1. K3Mg2PuCl9 in P-3m1: r²SCAN+U theoretical minimum direct energy gap 0.55 eV, theoretical fundamental gap including spin–orbit effects 0.17 eV
2. AgAu5Si in P4/mmm: r²SCAN imaginary part of the interband dielectric function at 3 eV 6.8, imaginary part of the interband dielectric function at 5 eV 4.6
3. Cs2KBi2Cl9 in P321: r²SCAN + SOC spin-orbit-induced spin splitting in the valence band 4 meV, spin-splitting energy ΔE (CB) 26 meV, SOC-induced spin-splitting parameter α (conduction band) 0.33 eV Å
4. I6MnNa2Rb in P1: r²SCAN+U+rVV10 manganese site moment 4.29 Bohr magnetons
5. GaTi2V2 in C2/m: r²SCAN plasma frequency ωp 2.03 eV, Fermi velocity vF (rms) 1.98 ×10⁵ m/s, resistivity–mean free path product (ρλ) 25.4 ×10⁻¹⁶ Ω m², lowest plasma frequency ωp 1.91 eV, ħω_p (max) 2.15 eV, resistivity × MFP along the best axis 23.5 ×10⁻¹⁶ Ω m²
6. GeMnNiRu in F-43m: r²SCAN average volume of manganese atoms by Bader partitioning 10.1 Å3, average volume of nickel atoms by Bader partitioning 11.8 Å3, average volume of ruthenium atoms by Bader partitioning 16.4 Å3, average volume of germanium atoms by Bader partitioning 13.4 Å3
7. KCa2ReN4 in Pmn21: r²SCAN shifted to the HSE06 gap static index of refraction (electronic only) 2.17, optical dielectric constant 4.72, refractive index at 589 nm 2.27, long-wavelength birefringence 0.019, birefringence value (Δn) at λ = 589 nm 0.023, Abbe number Vd 16
8. La6RhS2Se3 in C2/m: r²SCAN+rVV10 worst-axis ρ0λ 41.5 ×10⁻¹⁶ Ω m²
9. Cu3Pt4Rh in I4/mmm: r²SCAN cell volume per atom 13.8 Å³ per atom
10. AgAlGa in I4mm: r²SCAN average volume of silver atoms by Bader partitioning 19.1 Å3, average volume of gallium atoms by Bader partitioning 18.2 Å3, average volume of aluminum atoms by Bader partitioning 13.2 Å3
11. C4H6N2OS in P212121: r²SCAN+rVV10 magnitude of the S quadrupole coupling constant 33.2 MHz, S NQR frequency ν_NQR (highest line) 16.8 MHz
12. NaSbZn in P4/nmm: r²SCAN mean Bader charge on sodium atoms 0.83 e, mean Bader charge on zinc atoms 0.31 e, mean Bader charge on antimony atoms -1.14 e
13. As4Hf2Ni4Zr in Pm: r²SCAN nearest-neighbour bond length d(Ni–As) 2.34 angstrom, nearest-neighbour bond length d(Zr–As) 2.60 angstrom, nearest-neighbour bond length d(Hf–As) 2.72 angstrom
14. AlAuPd14 in Amm2: r²SCAN mean Bader charge on palladium atoms -0.10 e, mean Bader charge on gold atoms -0.43 e, mean Bader charge on aluminum atoms 1.80 e
15. Na5O5Ta in C2/c: r²SCAN C44 37.1 GPa, C55 42.4 GPa, C66 33.3 GPa, C15 0.7 GPa, C25 -10.8 GPa, C35 -1.4 GPa
16. Rh4Sn3Ge in Pm: r²SCAN average volume of rhodium atoms by Bader partitioning 18.6 Å3, average volume of tin atoms by Bader partitioning 17.9 Å3, average volume of germanium atoms by Bader partitioning 15.2 Å3
17. Pd3Te8 in R-3: r²SCAN+rVV10 Re(ε) at 633 nm -6.1, ε2 at 633 nm 19
18. C4H4N8 in P21/c: r²SCAN+rVV10 electron effective mass along an axis tilted 2 degrees from [10−1] 0.85 m0, electron effective mass along an axis tilted 16 degrees from [101] 3.7 m0, effective mass of electrons along the crystallographic b axis 8.3 m0
19. Hf2Na6O7 in P-1: r²SCAN shifted to the HSE06 gap static index of refraction (electronic only) 1.75, optical dielectric constant 3.07, refractive index at 589 nm 1.78, long-wavelength birefringence 0.043, birefringence value (Δn) at λ = 589 nm 0.047, Abbe number Vd 35
20. Ba2CdP2 in Cmc21: r²SCAN+rVV10 rate of change of the band gap with pressure 46.5 meV/GPa, theoretical slope of Eg versus the natural logarithm of volume -2.01 eV, theoretical hydrostatic deformation potential of the lowest direct gap (dE/d ln V) -2.01 eV, bulk modulus 43.1 GPa
21. C15 Cr2Nb in Fd-3m: r²SCAN reflectivity (450 nm) 64 %, reflectivity (550 nm) 66 %, reflectivity (633 nm) 65 %, reflectivity (650 nm) 65 %
22. CuMgO4Rh in Imma: r²SCAN+U g(EF) 0.26 per eV per atom
23. V9O17 in P-1: r²SCAN+U electron occupation of the 3d subshell per vanadium atom 3.0, occupied V 3d band center relative to the valence band maximum -3.75 eV, electron occupation of the 2p subshell per oxygen atom 4.9, occupied O 2p band center relative to the valence band maximum -4.63 eV
24. CrIr6Ni5 in C2/m, recoil-free γ-ray resonance absorption by iridium-193: r²SCAN mean isomer shift δ with respect to metallic iridium 0.72 mm/s